DFT results

O interstitial in an amorphous In-Zn mixed oxide (In:Zn = 1:3 by moles of metal), at a site where it sits at charge 0 as a peroxide ion, one O bonded to Zn at 1.98 and 2.00 Å, the other O to Zn at 1.99 Å and In at 2.14 Å, EF at the CBM, referenced to ½O2; r2SCAN (remark: a learned potential made the glass; not checked against measurements, and a related check on crystals missed; one site in one model; includes a lasting rearrangement of the glass); formation energy in charge state -2 -0.22 eV
Si(110) surface with all other sites capped by H, band of the Si-Cl stretch of Cl bonded to Si (one mode per cell) at the reacting site after the step SnCl4(g) → SnCl3* + Cl* (at two bonded surface atoms (bare Si and bare Si)), cell area 1.3 nm²; rev-vdW-DF2 (remark: the product may have lower forms); harmonic frequency ω 502 1/cm